DFT results

Crystal  Symmetry  System  Method  Remark  Result  experiment
Hf4TiC5  I4/m  (100) surface, 14.4 Å film  rev-vdW-DF2  -  work function Φ 4.00 eV  -
ytterbium trifluoride (YbF$_3$)  -  (010) thin film, thickness: approx. 10 Å  HSE06  4f levels left out  calculated electronic band gap 9.13 eV  -
chalcopyrite cadmium germanium diarsenide  I$\bar{4}$2d  Ge-site Cr (Cr$_{\mathrm{Ge}}$), dopant: Cr, 25%  r2SCAN  -  calculated E$_{gap}$ (HOMO-LUMO) 0.000 eV  -
ScNi2Al2  P4/nmm  (100) surface, 3.8 Å film  vdW-DF-cx  -  work function Φ 4.02 eV  -
SrPdSb  I4$_1$md  -  HSE03  -  electronic DOS in a window of about ±0.4 eV centered on the Fermi energy 0.383 states/eV per atom  -
Hf2ZnSi  P21/m  (100) surface, 9.9 Å film  r2SCAN  -  calculated electronic band gap 0.00 eV  -
Fe$_6$IrPtAl$_8$  I4/mmm  -  MACE-MPA-0 (machine-learned potential)  -  B$_0$ 172 GPa  -
FrRb$_2$Br$_3$  P$\bar{3}$m1  -  revTPSS  -  calculated maximum gap around the Fermi energy 4.526 eV; calculated E$_{gap}$ (HOMO-LUMO) 4.526 eV  -
NiFe$_2$Se$_4$  -  (001) thin film, thickness: approx. 10 Å  PBEsol+DMFT  -  largest long-lived d-shell local moment in the paramagnetic state 1.961 μB; maximum instantaneous local moment of a d shell 2.437 μB; m*/m$_{band}$ 2.862  -
K$_2$MoO$_3$S  C2/m  neutral native Mo interstitial (Mo$_{\mathrm{i}}$), 28 atoms/cell  mBEEF  -  net μ$_{spin}$ per cell 2 μB; largest on-site spin moment 1.558 μB  -
Ti$_3$SnC  Cmcm  neutral Sn-on-C antisite defect (Sn$_{\mathrm{C}}$), 30 atoms/cell  r2SCAN+SOC  doubtful: the average over energy may be far from the value at the Fermi level itself, and can even change the other way  electronic DOS in a window of about ±0.4 eV centered on the Fermi energy 0.645 states/eV per atom  -
Ti$_2$NbCo$_6$Pt$_3$  Pm  Pt-site Ni (Ni$_{\mathrm{Pt}}$) (next to 8 Co, 2 Nb and 2 Ti), 1/6 substitution  r2SCAN  -  electronic DOS in a window of about ±0.4 eV centered on the Fermi energy 0.497 states/eV per atom; spin polarization near E$_F$ -77.88 %; net μ$_{spin}$ per cell 9.118 μB; largest on-site spin moment 1.417 μB  -
La6AgAuO12  C2/m  -  SevenNet-0 (machine-learned potential)  -  E$_{form}$ -2.69 eV per atom  -
Ta$_5$Ru$_6$Cu  Immm  (0 0 1) surface, 19.7 Å thick film  vdW-DF2  doubtful: it includes the strain energy of another functional's geometry  specific surface energy 1.78 J/m²  -
Au$_4$Ag$_3$Al  P4/mmm  neutral Ag-on-Au antisite defect (Ag$_{\mathrm{Au}}$) (13-fold site), 32 atoms/cell  AM05  -  electronic DOS in a window of about ±0.4 eV centered on the Fermi energy 0.275 states/eV per atom  -
Sc5Ru4Pt  P4/mmm  (101) surface, 12.5 Å film  HSE06  doubtful: it includes the strain energy of another functional's geometry  specific surface energy 2.31 J/m²  -
MgAu$_{14}$Al  P4/mmm  -  LDA  -  electronic DOS in a window of about ±0.4 eV centered on the Fermi energy 0.318 states/eV per atom  -
Fe4CoGe2  R-3m  -  PBEsol+DMFT  -  largest long-lived d-shell local moment in the paramagnetic state 2.106 μB; maximum instantaneous local moment of a d shell 2.468 μB  -
Cs₂AgIrCl₆  Fm3̄m, no. 225  (110) slab, 10.7 Å thick film  r2SCAN+SOC  doubtful: it includes the strain energy of another functional's geometry  specific surface energy 0.29 J/m²  -
In$_2$MnZr$_2$S$_6$  C2/m  (0 1 0) surface, 16.3 Å thick film  PBEsol  not the ground state  largest on-site spin moment 4.082 μB  -
WMo11  Immm  neutral Mo vacancy (site 2 of 5), 24-atom cell, W-rich  mBEEF  doubtful: it includes the strain energy of another functional's geometry  ΔE$_f$ 3.53 eV  -
Fe2HfSi2  Pbcm  (010) surface, 6.9 Å film  vdW-DF-C09  doubtful: it includes the strain energy of another functional's geometry  specific surface energy 2.91 J/m²  -
NbNi8  I4/mmm  -  r2SCAN  doubtful  G$_{VRH}$ 92.48 GPa; Young's modulus E in the Hill approximation 243.7 GPa; stiffness matrix element C11 366.5 GPa; stiffness matrix element C12 111.7 GPa; stiffness matrix element C13 186.5 GPa; stiffness matrix element C33 298.7 GPa  -
La$_3$Al$_5$SnO$_{14}$  P321  -  EV93  -  calculated electronic band gap 4.68 eV  -
VMo$_3$  Fm$\bar{3}$m  vanadium-site Cr (Cr$_{\mathrm{V}}$), 1/8 substitution  r2SCAN  -  unit-cell edge length a 6.206 Å; ⟨d⟩ from the doped site to its 8 NNs 2.674 Å; ΔV/V (per-atom volumes) -0.327 %  -
NaSO$_2$Br  P2$_1$/m  -  PBEsol  -  lowest zone-center optical phonon frequency (negative if imaginary) 37.17 cm-1  -
TiTaC$_2$  R$\bar{3}$m  -  HSE12s  -  electronic DOS in a window of about ±0.4 eV centered on the Fermi energy 0.208 states/eV per atom  -
Ba$_3$La$_2$Y$_2$O$_9$  R3  -  mBEEF  -  electron effective mass 0.69 m0  -
α-nickel(II) molybdate  C2/m  Ni-site In (In$_{\mathrm{Ni}}$) (site 2 of 2), 1/4 substitution  HISS  -  calculated maximum gap around the Fermi energy 3.547 eV; calculated E$_{gap}$ (HOMO-LUMO) 0.000 eV; net μ$_{spin}$ per cell 5 μB; largest on-site spin moment 1.775 μB  undoped NiMoO4 (C2/m): optical gap 2.81 eV (powder, UV-Vis diffuse reflectance)
MnP-type palladium monosilicide  Pnma  Si-site In (In$_{\mathrm{Si}}$), 1/16 substitution  r2SCAN  doubtful: the k-mesh, or the interpolation on it, may be too coarse  unit-cell edge length a 5.635 Å; cell parameter along the b axis 3.448 Å; lattice parameter c 6.185 Å  -
NiSeS  P2$_1$3  (0 0 1) surface, 8.5 Å thick film  r2SCAN+rVV10  -  electronic DOS in a window of about ±0.2 eV centered on the Fermi energy 0.631 states/eV per atom  -
Li$_3$AlGa$_2$O$_6$  Cm  (0 1 0) surface, 9.2 Å thick film  HSE06  -  mean distance to the closest neighbouring atom 1.779 Å; height difference between the highest and lowest nuclei in the film 8.235 Å; shortest interatomic contact 1.690 Å  -